{"compound": "OH-covered amorphous SiO2 (4.1 nm⁻²)", "system": "etch step (*O)3SiF + HF(g) + HF(g) → (*O)2SiF2 + *OH + HF(g) (HF breaking the Si-O back bond, with a second HF as the proton's relay), initial Si site coordination: 1 F at 1.59 Å + 3 O at 1.60/1.62/1.63 Å, A_cell = 1.45 nm²", "method": "r2SCAN+rVV10", "remark": "not checked against measurements; a better way to the gas may need less; one patch of a glass that a learned potential made; one site of one small amorphous model; the reference surface relaxed to a lower form; the surface is metastable, as it has a lower form", "energy change on desorption of the gaseous product [eV]": 0.47}
{"compound": "AlAs (F-43m) with Sn on 6.25% of the Al sites (1.4×10²¹ cm⁻³)", "system": "periodic array of neutral dopants, at the undoped r2SCAN lattice, no spin-orbit coupling", "method": "LAK on r2SCAN geometries", "remark": "not checked against measurements", "theoretical band gap E_g of the undoped host [eV]": 2.167}
{"compound": "hydroxylated α-Al2O3(0001) with a bridging OH density of 15.3 nm⁻²", "system": "band of the rock of CH3 bonded to N (mixed with the bend of OH bonded to two Al; antisymmetric N-C stretch of CH3 bonded to N; the 2nd highest in wavenumber of 3 such; 2 modes per cell) at the reacting site after the step O-H* + SiMe2(NMe2)2 → O-SiMe2(NMe2)* + HNMe2, in-plane cell area of 1.4 nm²", "method": "r2SCAN+rVV10", "remark": "not checked against measurements; the product may have lower forms", "out-of-plane IR intensity per cell [km/mol]": 2.6}
{"compound": "antimonselite (antimony triselenide)", "system": "Sb-site Ta, at the 4c position, 5 × Se at ⟨d⟩ = 2.84 Å", "method": "DD-RSH-CAM", "remark": "spin-orbit coupling matters here, and is left out; less sure for a partly filled d or f shell", "(+1/+2) thermodynamic transition level above the valence band edge [eV]": 1.00, "(+1/+2) thermodynamic transition level below the conduction band edge [eV]": 0.37}
{"compound": "amorphous ternary oxide containing indium and gallium in a mole ratio of 1 to 5", "system": "O atom (bonded to 1 In and 2 Ga; 3.34 Å from the defect) at an O vacancy (charge 0; the missing O was bonded to 3 Ga; nearest metals Ga at 1.5 Å, Ga at 1.8 Å, Ga at 2.4 Å, Ga at 2.9 Å and In at 3.6 Å)", "method": "DFT (r2SCAN)", "remark": "not checked against measurements; a learned potential made the glass; with the core hole its sign may differ", "initial-state ΔBE(O 1s) vs. the O mean in the defect-free film [eV]": 0.25, "initial-state O 1s core-level shift (CLS) from the same atom's binding energy in the pristine structure [eV]": 0.05}
{"compound": "4H-silicon carbide", "space_group": "P63mc, no. 186", "system": "Si-site vanadium complexed with C-site S, lowest formation energy configuration for each q", "method": "hybrid DFT (HSE06)", "remark": "not checked against measurements", "shift of the defect formation energy on -1.5% hydrostatic volume change, q = +2, Fermi level pinned at the valence band maximum [meV]": 248, "shift of the defect formation energy on +1.5% hydrostatic volume change, q = +2, Fermi level pinned at the valence band maximum [meV]": -242, "change in defect formation energy at -2% biaxial strain in the (001) plane for charge state +2, with the Fermi level at the VBM [meV]": 1013, "change in defect formation energy at +2% biaxial strain in the (001) plane for charge state +2, with the Fermi level at the VBM [meV]": -630, "change in defect formation energy at -1% strain under uniaxial stress along [100] for charge state +2, most favorable orientation, Fermi level at the VBM [meV]": 294, "change in defect formation energy at +1% strain under uniaxial stress along [100] for charge state +2, most favorable orientation, Fermi level at the VBM [meV]": -96}
{"compound": "layer of SiO2 on top of Si3N4", "system": "O atom (bonded to 2 Si at 1.63 to 1.70 Å with an angle of 132°; 1.6 Å from the defect's centre; 0.7 Å into the amorphous Si3N4 from the interface) at a regular Si atom (as a self-trapping site) (charge -2; 1.0 Å into the amorphous Si3N4 from the interface) in a stack", "method": "hybrid DFT (HSE06)", "remark": "one small model of the interface; a lower structure may be missing", "ground-state intrinsic atomic orbital (IAO) charge on the oxygen atom [e]": -0.92}
{"compound": "ScAl", "space_group": "Pm-3m", "system": "Cd migration by the vacancy mechanism, on Sc's site, paired with a vacancy of Sc", "method": "PBEsol on r2SCAN geometries", "remark": "the same calculation in r2SCAN missed its lab check; the whole cell distorts, so it may depend on the cell's size; an upper bound", "activation energy of diffusion at a fixed vacancy concentration [eV]": 1.48}